Calculated properties

ZnTaVO6 in P1 / PBEsol / density: 5.100 g/cm³ / mean distance to the nearest neighbour: 1.793 Å / lattice constant a: 3.738 Å / lattice constant b: 5.317 Å / lattice constant c: 6.834 Å / mean distance from V to its 2 nearest neighbours: 1.645 Å
Pd2InMg in Fm-3m / r2SCAN / density: 8.809 g/cm³ / mean distance to the nearest neighbour: 2.783 Å / lattice constant a: 6.426 Å / mean distance from the Mg site to its 8 nearest neighbours: 2.783 Å
Ba2CaSi6 in R-3 / r2SCAN / density: 3.661 g/cm³ / mean distance to the nearest neighbour: 2.688 Å / lattice constant a: 6.918 Å / lattice constant c: 15.87 Å / mean distance from Ba to its 6 nearest neighbours: 3.254 Å / mean distance from Ca to its 6 nearest neighbours: 3.172 Å
trigonal Al2 Ca1 Mg1 Pd2 in P-3m1 / r2SCAN / density: 4.735 g/cm³ / mean distance to the nearest neighbour: 2.724 Å / lattice constant a: 4.403 Å / lattice constant c: 6.917 Å / mean distance from the Al site to its 10 nearest neighbours: 2.880 Å
cubic Cr1 Mn2 Ni1 in Fm-3m, (001) plane strained biaxially by +3.6% / PBEsol (remark: doubtful) / density: 7.892 g/cm³ / mean distance to the nearest neighbour: 2.473 Å / shortest distance from Mn to its first shell of neighbours: 2.473 Å / longest distance from Mn to its first shell of neighbours: 2.473 Å / strain normal to the (001) plane: -3.875 %
monoclinic B2 S2 Te9 in C2 / r²SCAN+D3(BJ) / density: 5.398 g/cm³ / mean distance to the nearest neighbour: 2.381 Å / lattice constant a: 12.10 Å / lattice constant b: 5.708 Å / lattice constant c: 12.24 Å / β of the conventional cell: 116.1 °
rhombohedral Bi4 Cd1 Ga4 O1 in R3m / r2SCAN / density: 7.156 g/cm³ / mean distance to the nearest neighbour: 2.524 Å / lattice constant a: 4.390 Å / lattice constant c: 51.85 Å / mean distance from the O site to its first shell of neighbours: 1.842 Å
trigonal Ba1 F6 Ta2 in P-31m / r2SCAN / density: 7.581 g/cm³ / mean distance to the nearest neighbour: 2.240 Å / lattice constant a: 4.744 Å / lattice constant c: 6.891 Å / mean distance from the Ta site to its 6 nearest neighbours: 2.199 Å